Simulation summary

According to r²SCAN+rVV10, the reaction In-O + HBr → In-Br + H-O of one molecule with one In-O bond in vitreous InGaZnO4 (one scissile bond of 2.09 Å picked for a low-energy TS, attacked In centre bearing 5 O, departing O bearing 1 Zn and 2 In at 93° and 132° to the scissile bond) (remark: this method missed its lab check on reaction energies; a learned potential made the glass; other bonds change too; the search is unsure in glasses with a metal; the molecule falls apart with no barrier; includes a lasting rearrangement of the glass) has a ΔEr with respect to the isolated gas molecule and the empty glass host (exothermic if < 0) of -0.39 eV.

At the HSE06 level, a defect pair of an Au substitutional and a Sn substitutional in Si (most stable configuration of each charge state) (remark: the spin is unsure) shows a relaxation volume in charge state -1 with the Fermi level at the valence band maximum of 13.5 Å³, a relaxation volume of the defect with charge -1, electron chemical potential at the CBM of 16.3 Å³, a lowest (most negative or least positive) strain derivative of the formation energy among defect orientations, (001) biaxial tension, charge state -1, Fermi level at the valence band maximum of -160 meV/%, a max. slope of formation energy vs. (001) biaxial tensile strain across orientational variants of the defect, q = -1, EF = VBM of -75 meV/%, a dE_f/dε for uniaxial stress ∥ [110] (ε > 0 in tension, q = -1, EF = E_VBM, min. over orientations) of -112 meV/% and a max. dE_f/dε over orientations (uniaxial stress ∥ [110], tensile ε > 0, q = -1, EF = E_VBM) of 30 meV/%.

According to LAK with a full core hole on r²SCAN geometries, an O atom (neighbours Zn at 1.96 Å (which has 4 O), Zn at 1.99 Å (4 O), In at 2.17 Å (6 O), Zn at 2.21 Å (5 O)) in indium zinc oxide (amorphous, 1 In per 2 Zn) (melt-quench model no. 1, without defects, 1 eV smearing, energy calibration from the experimental ZnO peak position) (remark: such values missed their lab check; a learned potential made the glass) has a leading-edge position of the O K-edge XAS at σ_abs = 0.25 Mb of 531.46 eV, a center of gravity of the O K-edge absorption from 528 to 548 eV of 538.30 eV, an O K-edge XANES peak energy (peak 1 of 4) of 534.8 eV, an O K-edge XAS peak position (peak 2 of 4) of 537.3 eV, a photon energy at the 3rd of 4 O K-edge absorption maxima of 541.7 eV and an O K-edge XAS peak position (4th of 4 peaks) of 545.2 eV.

At the r²SCAN+rVV10//rev-vdW-DF2 level, AlH3(N(CH3)3)* → AlH2(N(CH3)3)* + H* on Mo(110) precovered with 5.3 I per nm² (simulation cell of 1.12 nm² in the surface plane) (remark: the same calculation in rev-vdW-DF2 missed its lab check on clean surfaces' barriers; it may split as it lands) shows an activation barrier relative to the adsorbed reactant of 0.29 eV.

At the r2SCAN level, a Ti dopant on a Hf site in HfZrO4 in Pc (spin state with total moment 1 μB for defect charge -1 and 2 μB for defect charge -2) (remark: this method missed its lab check) shows an ε(−1/−2) − Ev of 4.23 eV and an Ec − ε(−1/−2) of 0.24 eV.

According to r2SCAN, an O atom (bonded to 2 Ga and 1 Zn; 2.51 Å from the defect) at interstitial H (charge -1; as H on metal; nearest metals Zn at 1.7 Å, Ga at 1.7 Å, Zn at 2.6 Å, Ga at 3.2 Å and In at 3.3 Å) in amorphous In-Ga-Zn-O (In:Ga:Zn = 1:1:2) (remark: such values missed their lab check; a learned potential made the glass; usually not the lowest form at this charge; includes a lasting rearrangement of the glass) has a ¹⁷O NMR quadrupolar coupling parameter C_Q of 5.39 MHz and an asymmetry parameter η of the electric field gradient tensor of 0.38.

According to ωB97X-D3(BJ), the gas-phase reaction MoOCl4 + Si(OCH3)(OSiH3)3 → Mo(OSi(OSiH3)3)(CH3O)Cl4 (second reactant: a molecular model of a methoxy group; surface modeled: silica) has a Hirshfeld charge q_Mo in reactant 1 of 0.82 e, a R_Si–O (reacting bond in reactant 2) of 1.62 angstrom, a Si–O Mayer bond order in the second reactant (reacting bond) of 1.24 and a Hirshfeld charge of the reacting Si atom in the second reactant of 0.6 e.

At the rev-vdW-DF2 level, N2H4(ad) → NH2NH(ad) + H(ad) on EtCp/Ir(111) (EtCp precoverage 1.9 × 10¹⁴ cm⁻²) (simulation cell of 1.61 nm² in the surface plane) shows a N–H distance in the transition state, breaking bond of 1.43 angstrom, a TS imaginary mode frequency with a frozen slab (absolute value) of 1130 cm^-1, a net Bader charge of the adsorbate at the transition state of 0.01 e and a ZPE correction to Ea,fwd of -0.19 eV.

At the r²SCAN+rVV10 level, anatase-type TiO2 with Ti-site co-doping by 1 Zn and 2 Ta per 16 formula units (most stable configuration found, cell and ions fully relaxed, P-4m2 symmetry) (remark: not checked against measurements) shows a maximum O displacement from the ideal position of 0.22 angstrom.

At the RPBE level, one Fe atom adsorbed on the (0001) face of Ru whose fcc hollows are saturated with H (remark: the same calculation in r2SCAN+rVV10 missed its lab check on barriers) shows a hopping diffusion barrier E_hop along the lowest-barrier direction of 0.407 eV.

At the LC-ωPBE-D3(BJ)/SMD//B3LYP-D4 level, the aqueous cleavage of the Si-Si bond of Si(OH)3-Si(SiH3)2GeH3 (a cluster model of SiGe) by HF2⁻ (3 further explicit waters, etchant at 1 mol/L, associative path) (remark: this method missed its lab check) shows a ΔG of the reactant complex vs. separated reactants (25 °C) of 7.8 kJ/mol, a Gibbs energy of activation for TS1 measured from the separated reactants (Si-F formation and H transfer, 25 °C) of 45.3 kJ/mol, a G_rel of the 1st intermediate (adduct, T = 25 °C, referenced to separated reactants) of 30.2 kJ/mol, a Gibbs free energy ΔG at 25 °C of the second transition state, in which the Si–Si bond breaks, referenced to infinitely separated reactants of 49.3 kJ/mol, a Gibbs energy of the 2nd intermediate with respect to the infinitely separated reactants at 25 °C (bond ruptured, new group attached to the centre) of 28.9 kJ/mol and a TS3 free energy referenced to the free reactants (H transfer, 25 °C) of 35.3 kJ/mol.

At the rev-vdW-DF2 level, an ordered monolayer of the thiol C6HF5S (R-SH → RS* + H*, R = pentafluorophenyl, H* on a surface anion) on uncoated AlN(10-10) substrate (grafting density 2.59 molecules/nm², 2 per simulation cell) (remark: this kind of calculation missed its lab check; such tilts were far too large) shows an average cant angle of the tails, measured from the surface normal of 66.5 °.